{"formula": "Bi2 O2 Sr5", "sg": "P4/mmm", "xc": "MACE-MPA-0 (machine-learned potential)", "volume [Å³/atom]": 29.4}
{"formula": "Ge2 Hf1 O8 Sn1", "sg": "Pmmm", "xc": "DFT-r2SCAN", "hole effective mass (harmonic mean over directions) [m_0]": 1.541}
{"formula": "Cu2CdSnS2Te2", "sg": "Fmm2", "xc": "PET-OMat-S (machine-learned potential)", "G_VRH [GPa]": 19.64, "polycrystalline Young's modulus (Hill) [GPa]": 52.26, "largest normal-mode wavenumber at the simulation cell's Brillouin-zone center [cm-1]": 272.5, "Poisson's ratio from the Hill-averaged bulk and shear moduli": 0.330, "longitudinal acoustic velocity (polycrystalline average) [km/s]": 3.794, "S-wave velocity of the polycrystalline material [km/s]": 1.910}
{"formula": "Ge1 Mg4 N8 Si3", "sg": "P1", "case": "[010] axis strained uniaxially by +2.4%", "xc": "PBE0", "calculated Eg (direct) [eV]": 6.087}
{"formula": "Al1 O6 Sc3", "sg": "P-3m1", "xc": "DFT-HSE06", "calculated band gap [eV]": 4.65}
{"formula": "ordered Sn0.125Si0.375Ge0.5", "sg": "P3m1", "xc": "PET-MAD-S 1.6 (machine-learned potential)", "remark": "without LO-TO splitting", "maximum zone-center phonon frequency (no LO-TO splitting) [cm-1]": 462}
{"formula": "N3 Ta1 Ti1 V1", "sg": "P3", "xc": "PET-OMat-S (machine-learned potential)", "volume [Å³/atom]": 10.4}
{"formula": "Sc2RuNi", "sg": "P4/mmm", "xc": "DFT (LDA)", "remark": "doubtful", "DOS within ~0.2 eV of EF [states/eV per atom]": 0.413, "⟨vF⟩ [10⁵ m/s]": 3.880}
{"formula": "Pd2 W1", "sg": "Immm", "xc": "DFT-HSE06", "calculated band gap [eV]": 0.00}
{"formula": "Au1 Ca1", "sg": "Cmcm", "xc": "r2SCAN-L", "calculated band gap [eV]": 0.00}
{"formula": "zincblende Si0.5Ge0.5", "case": "under 1.5 GPa pressure", "xc": "PET-OMAD-S (machine-learned potential)", "volume [Å³/atom]": 20.8}
{"formula": "In1 Pt2 Zn1", "sg": "Pmm2", "xc": "HSEsol", "calculated band gap [eV]": 0.00}